{"formula": "OH-terminated monoclinic HfO2(-111) (2.3 terminal and 2.3 bridging OH nm⁻²)", "case": "reaction O-[C3H9Si]* + MoO2Cl2 → O-MoO2Cl* + [C3H9Si]Cl at a full inhibitor layer of (dimethylamino)trimethylsilane (bound by SiMe3(NMe2) + H* → SiC3H9* + C2H7N; 3.1 per nm²), supercell area 1.31 nm², p_gas = 10 Pa", "xc": "transition-state theory on rev-vdW-DF2//r²SCAN+rVV10", "remark": "not checked against measurements; an unconfirmed saddle; with estimated vibrations", "activation energy of the reaction from the adsorbed state, from the local Arrhenius slope at 400 °C [eV]": 0.95, "log10 of the rate constant from the adsorbed state in s⁻¹ at 400 °C": 3.7, "log10(k_rev/s⁻¹) at 400 °C": 1.3, "log10 of the reactive sticking coefficient at 400 °C": -11.7}